First-principles data

## single Re atom adsorbed on the pristine β-Si3N4(0001) surface, adsorption only, no surface reaction
r2SCAN+rVV10 results
remark: this method missed its lab check; the surface is metastable, as it has a lower form
binding energy relative to the free atom (positive = bound): 5.75 eV

## single In adatom on a MoTe2 monolayer, adsorption only, no surface reaction
GGA-PBEsol results
remark: the same calculation in r2SCAN+rVV10 missed its lab check
binding energy relative to the free atom (positive = bound): 1.29 eV